Calculated properties

crystal, system, method, remark, "coverage-induced shift of the transition-state energy from its clean-surface value, both relative to the gas phase [eV]"
the reaction SiH2Cl2* → SiH2Cl* + Cl* on Si-terminated C54-TiSi2(111) precovered with 4.4 CH3CH(CH3)O per nm², 1.36 nm² cell, RPBE//rev-vdW-DF2, "the layer has a lower arrangement that the search missed; the surface itself rearranges; counts from the reactant's rearranged layer; the top may be too high, as its layer is in a higher form than the reactant's; the search may have missed a lower arrangement of the layer; getting through the layer probably has a higher barrier; it binds differently on the clean surface; the clean surface's value is doubtful", 1.99
SiCl₄(ad) → SiCl₃(ad) + Cl(ad) on NiSi(111) (Ni/Si-terminated) with dmap precoverage 1.9 nm⁻², "1.54 nm² cell, dmap: 1-dimethylamino-2-propoxide", optB88-vdW//rev-vdW-DF2, the same calculation in rev-vdW-DF2 missed its lab check on clean surfaces' barriers; the layer has a lower arrangement that the search missed; DFT didn't follow the whole path; the clean surface's cell may differ in width, -0.29
adsorbed HCOOH splitting into adsorbed HCO and OH on Ir(111) predosed with 1.9 (Cp) per nm², simulation cell of 1.61 nm² in the surface plane, RPBE//rev-vdW-DF2, the layer has a lower arrangement that the search missed; the clean surface's cell may differ in width, 0.12
"CH₃CH(CH₂)CH₃(ads) → CH₃C(CH₂)CH₃(ads) + H(ads) on Al₃Ta(110) (Al termination, Al precoverage 17.2 nm⁻²)", simulation cell of 1.4 nm² in the surface plane, r²SCAN+rVV10//rev-vdW-DF2, the same calculation in rev-vdW-DF2 missed its lab check on clean surfaces' barriers; it binds differently on the clean surface, 0.32